Si (Fd-3m) with V on 1.56% of the Si sites (7.7×10²⁰ cm⁻³), periodic array of neutral dopants, at the undoped r2SCAN lattice, no spin-orbit coupling
functional: r2SCAN meta-GGA
remark: not checked against measurements; its carriers are neither clearly free nor bound; the valence band edge is ill-defined
average minority-spin V d-level energy in the conduction band above the valence-band edge: 2.26 eV
lowest energy of the minority-spin V d-like level lying in the conduction band, measured from the valence-band maximum: 1.52 eV
upper edge of the minority-spin V d resonance in the conduction band relative to the VBM: 3.25 eV
filling fraction of the minority-spin V d level resonant with the conduction band: 0.0 %
minority-spin V d conduction-band level weight on V: 36 %

V-doped SiGe (F-43m, 3.7×10²⁰ cm⁻³, 1.56% of Ge sites substituted), ordered-alloy model without spin-orbit coupling, periodic arrangement of neutral dopant atoms, undoped bulk r2SCAN cell dimensions
functional: LAK on r²SCAN geometries
remark: not checked against measurements
average minority-spin V d-level energy in the conduction band above the valence-band edge: 2.13 eV
lowest energy of the minority-spin V d-like level lying in the conduction band, measured from the valence-band maximum: 1.73 eV
upper edge of the minority-spin V d resonance in the conduction band relative to the VBM: 2.53 eV
filling fraction of the minority-spin V d level resonant with the conduction band: 0.0 %
minority-spin V d conduction-band level weight on V: 31 %